When ZnCd5O6 (space group P-3m1) ((0001)-plane biaxial strain: +4.5%) is calculated with PBEsol, the εzz (z normal to the (0001) plane) is -4.820 %. We ran r2SCAN on SnSi6C7 (space group R3m) ((0001)-plane biaxial strain: +2%) and found that its εzz (z normal to the (0001) plane) is -0.401 %. We ran LDA on In5AlAs6 (space group P3m1) (-1.5% biaxial strain in the (0001) plane) and found that its εzz (z normal to the (0001) plane) is 0.966 %. We ran PBEsol on In2AlGaO6 (space group R3) (+2.4% biaxial strain in the (0001) plane) and found that its εzz (z normal to the (0001) plane) is -2.011 %. We ran PBE+D3(BJ) on NbScSe4 (space group P-6m2) ((0001)-plane biaxial strain: +2.4%) and found that its εzz (z normal to the (0001) plane) is -2.719 %. We ran r2SCAN on Mo2WNb2 (space group R-3m) ((0001)-plane biaxial strain: -1%) and found that its εzz (z normal to the (0001) plane) is 1.290 %. When In2SbI (space group P63mc) (-1% biaxial strain in the (0001) plane) is calculated with PBE+D3(BJ), the εzz (z normal to the (0001) plane) is 0.591 %. We ran PBE on ordered Ga0.75Al0.25N (space group R-3m) ((0001)-plane biaxial strain: +1.5%) and found that its εzz (z normal to the (0001) plane) is -0.370 %. When MgSiAs2 (space group R-3m) ((0001)-plane biaxial strain: +2%) is calculated with PBEsol, the εzz (z normal to the (0001) plane) is -1.538 %. We ran PBEsol on HgZnSSe (space group R3m) ((0001)-plane biaxial strain: +1%) and found that its εzz (z normal to the (0001) plane) is -0.796 %. When ZnCr4SiC2 (space group P-6m2) ((0001)-plane biaxial strain: -1.6%) is calculated with PBEsol, the εzz (z normal to the (0001) plane) is 1.304 %. We ran r²SCAN+D3(BJ) on Nb3WSe7Te (space group P3m1) ((0001)-plane biaxial strain: -1.5%) and found that its εzz (z normal to the (0001) plane) is 0.540 %.